First-principles data

cadmium silver mercury telluride (Cd3Ag2Hg10Te15) (space group P1), close pair | DFT (r2SCAN) | shortest Ag–Ag distance 4.559 Å